Calculated properties

According to r²SCAN on HSE06 geometries, a complex of a Mg dopant on an Al site and a Be dopant on an Al site in w-AlN (charge -1, spin 1/2, about Cs symmetry, nucleus: Al with 4 N at 1.87 to 1.90 Å, 1.9 Å from the atom with the most spin, mean of 2 alike) (remark: the isotropic part lacks core polarization) has an isotropic ²⁷Al hyperfine coupling a of -24.6 MHz and an axial ²⁷Al hyperfine coupling b (A∥ = a + 2b) of 0.58 MHz.